Simulation summary

When tetragonal LuFe2B2 (I4/mmm, no. 139) is calculated with r²SCAN, the Lu 5d orbital occupancy per atom is 2.3, the DOS-weighted average of E − E_F over occupied Lu 5d states is -3.73 eV, the Lu 4f orbital occupancy per atom is 14, the DOS-weighted average of E − E_F over occupied Lu 4f states is -3.89 eV, the Fe 3d orbital occupancy per atom is 6.7 and the DOS-weighted average of E − E_F over occupied Fe 3d states is -2.61 eV. When hexagonal Sc6MnIn2 (P-62m, no. 189) is calculated with r²SCAN, the Sc 3d orbital occupancy per atom is 1.8, the DOS-weighted average of E − E_F over occupied Sc 3d states is -1.23 eV, the Mn 3d orbital occupancy per atom is 5.6, the DOS-weighted average of E − E_F over occupied Mn 3d states is -3.08 eV, the In 5s orbital occupancy per atom is 1.3 and the DOS-weighted average of E − E_F over occupied In 5s states is -5.72 eV. We ran r²SCAN+rVV10 on Ba2AlSnTe5 (Cmc21) and found that its Ba 5p orbital occupancy per atom is 6.0, its DOS-weighted average of E − E_F over occupied Ba 5p states is -13.21 eV, its Al 3p orbital occupancy per atom is 1.8, its Sn 5s orbital occupancy per atom is 1.7, its DOS-weighted average of E − E_F over occupied Sn 5s states is -6.42 eV and its Sn 5p orbital occupancy per atom is 2.1. When monoclinic La6Ru2N (P21/c, no. 14) is calculated with r²SCAN, the La 5d orbital occupancy per atom is 2.0, the DOS-weighted average of E − E_F over occupied La 5d states is -1.74 eV, the La 4f orbital occupancy per atom is 0.2, the DOS-weighted average of E − E_F over occupied La 4f states is -1.73 eV, the Ru 4d orbital occupancy per atom is 7.4 and the DOS-weighted average of E − E_F over occupied Ru 4d states is -2.03 eV. We ran r²SCAN on tetragonal SrIrCuSi2 (I-4m2, no. 119) and found that its Ir 5d orbital occupancy per atom is 8.2, its DOS-weighted average of E − E_F over occupied Ir 5d states is -3.34 eV, its Cu 3d orbital occupancy per atom is 9.7, its DOS-weighted average of E − E_F over occupied Cu 3d states is -3.77 eV, its Si 3p orbital occupancy per atom is 3.2 and its DOS-weighted average of E − E_F over occupied Si 3p states is -3.55 eV. When Ti2Ir2Sn (P4/mbm) is calculated with r²SCAN, the Sn 5p orbital occupancy per atom is 2.9 and the DOS-weighted average of E − E_F over occupied Sn 5p states is -3.89 eV. We ran r²SCAN on rhombohedral Ca2Co2Ni15 (R-3m, no. 166) and found that its Co 3d orbital occupancy per atom is 7.7, its DOS-weighted average of E − E_F over occupied Co 3d states is -2.98 eV, its Ni 3d orbital occupancy per atom is 8.9 and its DOS-weighted average of E − E_F over occupied Ni 3d states is -2.18 eV. When cubic U6Fe16Si7 (Fm-3m, no. 225) is calculated with r²SCAN, the U 6d orbital occupancy per atom is 3.3, the DOS-weighted average of E − E_F over occupied U 6d states is -2.75 eV, the U 5f orbital occupancy per atom is 2.9, the DOS-weighted average of E − E_F over occupied U 5f states is -0.90 eV, the Fe 3d orbital occupancy per atom is 6.7 and the DOS-weighted average of E − E_F over occupied Fe 3d states is -2.60 eV.